{"compound": "Si-N bond scission by aqueous HF in Si(NH2)2(OH)-NHSiH3 (a model cluster for Si3N4)", "system": "microsolvated by 3 extra waters, 1 mol/L etchant, associative route", "method": "B3LYP-D4/C-PCM", "remark": "this method missed its lab check; probably overstates the barrier, as another protonated group would leave first; ωB97M-V's Si-N barriers are far below those from measured etch rates", "ΔG(lower → upper point) at T = 25 °C using the barrier-determining pair from ωB97M-V [kJ/mol]": 46.4}
{"compound": "aqueous Ge–O cleavage reaction between NH2OH (reacting at its O site) and Ge(OH)3-OGe(OH)3 (a molecular model of GeO2)", "system": "microsolvated by 3 extra waters, 1 mol/L etchant, associative route", "method": "B3LYP-D4/C-PCM", "remark": "this method missed its lab check", "ΔG(lower → upper point) at T = 25 °C using the barrier-determining pair from ωB97M-V [kJ/mol]": 42.4}
{"compound": "the aqueous cleavage of the Si-N bond of Si(OH)2F-NHSiH3 (a cluster model of silicon nitride) by acid hydrolysis with H3O⁺", "system": "3 further explicit waters, etchant at 1 mol/L, associative path", "method": "B3LYP-D4/C-PCM", "remark": "this method missed its lab check; ωB97M-V's Si-N barriers are far below those from measured etch rates", "ΔG(lower → upper point) at T = 25 °C using the barrier-determining pair from ωB97M-V [kJ/mol]": 53.0}
{"compound": "water-induced Si–Ge bond scission in aqueous SiH3-GeH3 (a molecular model of SiGe)", "system": "direct mechanism in pure water, no adduct, 3 extra explicit H2O", "method": "B3LYP-D4/C-PCM", "remark": "this method missed its lab check; ωB97M-V's barriers for Ge and SiGe are far above those from measured etch rates", "ΔG(lower → upper point) at T = 25 °C using the barrier-determining pair from ωB97M-V [kJ/mol]": 117.5}